Computed values

HMnPd$_{4}$ in Cmmm
functional: DFT (r2SCAN)
G: 53 GPa
elastic modulus (E): 145 GPa

beta-MnSe
functional: DFT (r2SCAN)
G: 15 GPa
elastic modulus (E): 41 GPa

Cs$_{2}$NiO$_{3}$ in Pbcm
functional: DFT (r2SCAN)
G: 7 GPa
elastic modulus (E): 16 GPa

Rh$_{4}$SbTe$_{3}$ in P$\bar{6}$m2
functional: DFT (r2SCAN)
G: 46 GPa
elastic modulus (E): 123 GPa

MnTaN in P4/nmm
functional: DFT (r2SCAN)
G: 104 GPa
elastic modulus (E): 266 GPa

Nb$_{2}$O$_{6}$Ti in P4$_{2}$/mnm
functional: r²SCAN+U+rVV10
G: 96 GPa
elastic modulus (E): 255 GPa

ThFe2GeC in P63/mmc
functional: DFT (r2SCAN)
G: 48 GPa
elastic modulus (E): 128 GPa

BNiPd$_{8}$ in C2/m
functional: DFT (PBEsol)
G: 52 GPa
elastic modulus (E): 144 GPa

CuGaGe$_{3}$Ni$_{3}$ in Pm
functional: r²SCAN+rVV10
G: 57.3 GPa
elastic modulus (E): 151 GPa

GaPt$_{2}$Zn in I4/mmm
functional: DFT (r2SCAN)
G: 50.5 GPa
elastic modulus (E): 139 GPa

Co$_{3}$Si$_{5}$ in I4/m
functional: DFT (r2SCAN)
G: 104 GPa
elastic modulus (E): 267 GPa

C$_{2}$TaV in R$\bar{3}$m
functional: DFT (r2SCAN)
G: 223 GPa
elastic modulus (E): 533 GPa

Fe$_{4}$PdRh$_{3}$ in Im$\bar{3}$m
functional: DFT (r2SCAN)
G: 51 GPa
elastic modulus (E): 141 GPa

Pd$_{5}$V in P4/mmm
functional: DFT (r2SCAN)
G: 67 GPa
elastic modulus (E): 179 GPa

Na$_{6}$O$_{6}$W in R$\bar{3}$
functional: DFT (r2SCAN)
G: 37 GPa
elastic modulus (E): 90 GPa

C13Sb2H2Br6 in P-1
functional: r²SCAN+rVV10
G: 15 GPa
elastic modulus (E): 38 GPa

Au$_{2}$Ta in I4/mmm
functional: DFT (r2SCAN)
G: 51 GPa
elastic modulus (E): 139 GPa

ordered Mg$_{0.5}$Zn$_{0.5}$Te in I$\bar{4}$2d
functional: DFT (r2SCAN)
G: 18 GPa
elastic modulus (E): 48 GPa

Mn$_{8}$Nb$_{3}$Sn$_{4}$Ta in Pm$\bar{3}$m
functional: DFT (r2SCAN)
G: 48 GPa
elastic modulus (E): 126 GPa

T′-La2CuO4 in I4/mmm
functional: r²SCAN+U
G: 65 GPa
elastic modulus (E): 169 GPa
measured: La2CuO4 (Cmce): shear modulus 63 GPa (ceramic, corrected to zero porosity), Young's modulus 161.1 GPa (ceramic, corrected to zero porosity)

HfO$_{6}$Rb$_{2}$Te in Fm$\bar{3}$m
functional: r²SCAN+rVV10
G: 124 GPa
elastic modulus (E): 301 GPa

CoSi$_{2}$Sm in Cmcm
functional: DFT (r2SCAN)
G: 68 GPa
elastic modulus (E): 173 GPa

B$_{2}$Ir$_{11}$RhSc$_{2}$Sn$_{2}$ in P4/mmm
functional: DFT (r2SCAN)
G: 131 GPa
elastic modulus (E): 338 GPa

F$_{2}$Ti in P4$_{2}$/mnm
functional: DFT (r2SCAN)
G: 23 GPa
elastic modulus (E): 63 GPa

Al$_{2}$FeO$_{4}$ in I4$_{1}$/amd
functional: r²SCAN+U+rVV10
G: 85.3 GPa
elastic modulus (E): 225 GPa
measured: Al2FeO4 (spinel, Fd-3m): shear modulus 83.95 GPa (298 K, Hill average from single-crystal constants, ultrasonic pulse)

Co4Rh in I4/m
functional: DFT (r2SCAN)
G: 97 GPa
elastic modulus (E): 252 GPa

Al$_{2}$Ge$_{2}$K$_{3}$Mn$_{5}$O$_{18}$ in P1
functional: DFT (r2SCAN)
G: 36 GPa
elastic modulus (E): 93 GPa

Be$_{16}$Pd$_{15}$Ru in Fm$\bar{3}$m
functional: DFT (r2SCAN)
G: 87.6 GPa
elastic modulus (E): 228 GPa

Al$_{2}$CoMn in I4/mmm
functional: DFT (r2SCAN)
G: 84 GPa
elastic modulus (E): 210 GPa

TiVN2 in Pmmn
functional: DFT (r2SCAN)
G: 188 GPa
elastic modulus (E): 460 GPa

CoFe$_{4}$Pd$_{6}$Pt$_{7}$ in Amm2
functional: DFT (r2SCAN)
G: 84 GPa
elastic modulus (E): 223 GPa

La$_{8}$Li$_{3}$Mn$_{2}$O$_{24}$Sb$_{3}$ in P$\bar{1}$
functional: r²SCAN+U
G: 62 GPa
elastic modulus (E): 158 GPa